Computed values

Al8 Nb3 Ti1 in P4/mmm, interstitial hydrogen (H_{i})
functional: r²SCAN
E_bind (single H interstitial): -0.01 eV
excess volume of the cell with one added H atom over the pristine cell: 1.2 Å^3

In1 Mo1 N1 O5 Sr2 in Cmc2_1
functional: r²SCAN
formation energy per atom: -2.19 eV/atom

NaSr4GdYAl(BO3)6 in P1
functional: r²SCAN
computed hydrostatic band-gap deformation potential (∂Eg/∂ ln V): -3.61 eV
band gap pressure coefficient: 42.0 meV per GPa
computed hydrostatic deformation potential of the lowest direct gap (dE_g^dir/dlnV): -3.51 eV
relative increase in magnetic moments upon 1% volume expansion: 0.00 %

Cl1 S1 Sc1 in Pmmn, magnesium substituting for scandium (MgSc)
functional: the study of a defect (r2SCAN+rVV10, against HSE06's band edges)
mid-gap defect formation energy in the most favourable chemical-potential limit: 0.53 eV